Simulation summary

The (N_O + Vac_O) complex in sinoite (disilicon dinitride oxide) (charge +2, spin 1/2, about Cs symmetry, nucleus: Si with 1 O at 1.62 Å and 3 N at 1.71 to 1.73 Å, 3.88 Å from the atom with the most spin, mean of 2 alike) was studied in HSE06 (remark: the isotropic part lacks core polarization), where its ²⁹Si A-tensor principal component of least magnitude equals 0.76 MHz, its median-magnitude eigenvalue of A(²⁹Si) equals 1.64 MHz and its largest-magnitude principal component of A(²⁹Si) equals 1.68 MHz.

Within r2SCAN with semicore states, an O atom (bonded to 1 In and 3 Zn at 1.91 to 2.34 Å) in amorphous In-Zn-O with In:Zn = 1:1 (defect-free quenched configuration #1) (remark: such values missed their lab check; a learned potential made the glass) is found to have a C_Q (e²qQ/h) of ¹⁷O of 3.23 MHz.

the reaction 2 RhAl(s) + [RhCl3]2(g) → 4 Rh(s) + [AlCl3]2(g) was studied in r2SCAN+rVV10//rev-vdW-DF2 (remark: this method missed its lab check, putting depositions too far uphill), where its ΔE_elec of reaction equals -6.32 eV, its reaction free energy at 200 °C with each gas at 1 bar equals -6.14 eV, its reaction free energy at 300 °C with each gas at 1 bar equals -6.11 eV and its reaction free energy at 400 °C with each gas at 1 bar equals -6.08 eV.

an O dangling bond (backed by one Si) with F in place of the O near the interface of SiO2 on the polar faces of 4H-SiC (3.3 Å deep in amorphous SiO2 measured from interface 1, SiO2 on the (0001) Si face of 4H-SiC) was studied in HSE06 (remark: one site in one model; shallow levels aren't counted), where its equilibrium defect charge for any Fermi-level position in the band gap of 4H-SiC equals 0.00 e.

gaseous SiMe(OH) (name: hydroxo(methyl)silicon) was studied in CCSD(T)//ωB97X-D3(BJ) (remark: not checked against measurements), where its ionization energy without geometry relaxation equals 8.64 eV and its adiabatic IP equals 8.24 eV.

Within r2SCAN-D4/SMD//B3LYP-D4, ethylenediamine-promoted Ge–Si bond hydrolysis of the SiGe cluster model Ge(SiH3)(OH)2-SiH3 in water (3 additional explicit H₂O, etchant at 1 mol L⁻¹, associative reaction path) (remark: this method missed its lab check) is found to have a G(reactant complex) − G(separated reactants) at 25 °C of 4.7 kJ mol⁻¹, a free-energy difference at 25 °C (first intermediate, an adduct, minus separated reactants) of 31.7 kJ mol⁻¹, a G_rel(TS2) at 25 °C (Ge–Si bond rupture, isolated reactants = 0) of 90.9 kJ mol⁻¹, a G_rel of intermediate 2 after bond scission and attachment of a new group to the center (25 °C, reference: separated reactants) of 79.4 kJ mol⁻¹, a ΔG(TS3, H transfer) vs. separated reactants at 25 °C of 73.3 kJ mol⁻¹ and a G(product complex) − G(separated reactants) at 25 °C of -13.8 kJ mol⁻¹.

Within ωB97X-D3(BJ), gaseous IrH(MeCp)Cl is found to have a permanent electric dipole moment (μ) of 6.03 D.

An O atom (bonded to 4 Zn; 3.34 Å from the defect) at an O vacancy (charge 0; the missing O was bonded to 2 In and 2 Zn; nearest metals Zn at 1.7 Å, In at 1.8 Å, In at 2.5 Å, Zn at 2.6 Å and Zn at 3.5 Å) in In-Ga-Zn oxide (amorphous, 1:1:2 metal atomic ratio) was studied in HSE06 on r2SCAN geometries (remark: such values missed their lab check; a learned potential made the glass), where its C_Q (e²qQ/h) of ¹⁷O equals 1.56 MHz.